tetragonal HgZn(SCN)4 in I-4 | r²SCAN | V_zz at the C nucleus: -3.62 ×10²¹ V/m²
tetragonal Sr2Rh3AuBi4 in P-4m2 | r2SCAN+rVV10 | V_zz at the Au nucleus: 3.75 ×10²¹ V/m² | electric field gradient asymmetry η at the gold nucleus: 0.00
BaSb2O6 in P-31m, interstitial Ba, in the growth that favours it most | r2SCAN with HSE06 band edges (remark: further charges may be stable) | formation energy with the Fermi level at midgap: 0.47 eV
cubic Ba2AlRuO6 in Fm-3m | r2SCAN + SOC | local orbital moment on Ru for spin quantisation along the c axis: -0.016 μ_B | Ru orbital moment for magnetization along the a axis: -0.014 μ_B
tetragonal AgCd2InSe4 in I-42m | r2SCAN+rVV10 and r2SCAN | polaron mass for holes: 0.48 m_e
monoclinic cobalt hydroxybromide in C2/m, 300 K | r2SCAN+U | heat-capacity-weighted relative anharmonic linewidth (% of phonon frequency): 2.5
triclinic Cu2NiTaO6 in P1 | r2SCAN+U shifted to the HSE06 gap | absorption coefficient at 589 nm from direct transitions: 38 per μm
tetragonal AgMnOTe in P4/nmm | r2SCAN + SOC | local orbital moment on Mn for spin quantisation along the c axis: -0.012 μ_B | m_orb(Mn) for M ∥ [110]: 0.008 μ_B | m_orb(Te) for M ∥ [110]: -0.007 μ_B
orthorhombic Hf2Co3Ni4 in Fmmm | r2SCAN + SOC | Hf orbital moment for magnetization along the a axis: -0.018 μ_B
tetragonal SrLaNb2O8 in I-4 | HSE06 | size of the largest magnetic moment inside any oxygen atomic sphere: 0.37 μ_B
ZnSe in R3m | r2SCAN + SOC | σ/τ (undoped, 900 K): 6.5e-05 ×10¹⁸ per Ω m s
monoclinic Pd6AuIn2 in C2/m, Au-197 Mossbauer data | r²SCAN | quadrupolar splitting for Au: -0.27 mm/s | V_zz at the Au nucleus: -2.36 ×10²¹ V/m² | electric field gradient asymmetry η at the gold nucleus: 0.65
orthorhombic IrCuZn2 in Pmmn | r²SCAN | V_zz at the Ir nucleus: -5.60 ×10²¹ V/m² | electric field gradient asymmetry η at the iridium nucleus: 0.21 | magnitude of C_Q(Ir): 111 MHz | frequency of the uppermost Ir NQR line: 55.7 MHz
trigonal Na3CrCl6 in P-31c | r2SCAN + SOC | magnetocrystalline anisotropy K: -0.0033 MJ/m³ | anisotropy energy E_ani: -0.0049 meV per magnetic atom
cubic Bi12GeO20 in I23, Sn atom occupying a Bi lattice site | r2SCAN with HSE06 band edges | zero-phonon transition energy for hole capture by the q = -1 defect: 1.82 eV
monoclinic aluminum orthoniobate in C2/m, F atom occupying an O lattice site, Wyckoff site 4i, x = 0.37, y = 0, z = 0.81 | r2SCAN with HSE06 band edges (remark: further charges may be stable) | (+1/0) defect level below the bottom of the conduction band: 0.96 eV
orthorhombic magnesium tellurite molybdate in P2_12_12, 300 K | r2SCAN+rVV10 | 100 × F_cubic/F_harmonic at classical thermal displacements: 14 | four-phonon scattering as a percentage of all scattering of heat-carrying phonons: 12 | Wigner coherence term as a percentage of total κ_L: 13
CaIrZnIn in C2/m | r²SCAN | magnitude of C_Q(Ir): 106 MHz | frequency of the uppermost Ir NQR line: 54.0 MHz
UAuGe in P63/mmc | r²SCAN | mean Bader effective charge Q_B of U: 1.65 e | mean Bader effective charge Q_B of Au: -1.14 e | mean Bader effective charge Q_B of Ge: -0.51 e
orthorhombic RbCeCdSe3 in Cmcm | r2SCAN+rVV10 shifted to the HSE06 gap | n_a(589 nm): 2.23 | index of refraction along b at a wavelength of 589 nm: 2.13 | refractive index along the c axis at 589 nm: 2.22
orthorhombic Ba2As in Cmce | r2SCAN+rVV10 | closest Ba–As contact distance: 3.23 angstrom
PdS2O6F2 in P-3, at 300 K | r2SCAN+rVV10 | four-phonon scattering as a percentage of all scattering of heat-carrying phonons: 11 | Wigner coherence term as a percentage of total κ_L: 9
TaNiB2 in Pnma, electrons | r2SCAN + SOC (remark: The undoped crystal's own electrons and holes change the coefficient by 10 μV/K or more up to 10²¹ per cm³ at 300 K, up to 10²¹ at 600 K and up to 10²¹ at 900 K, and the second set's often at heavier doping and lower temperature too. Those values, of which some even have their sign reversed, hang on the overlap, and on giving electrons and holes the same relaxation time. r2SCAN can close a real gap. HSE06 gives these bands no gap) | S (900 K, doping 1e+18 cm⁻³): 2 μV/K | S (900 K, doping 1e+19 cm⁻³): 2 μV/K
rhombohedral Bi2NiPtO6 in R3 | r2SCAN+U | u_rms,∥c(O, 298 K): 0.088 angstrom | O RMS displacement ⊥ c at 298 K: 0.085 angstrom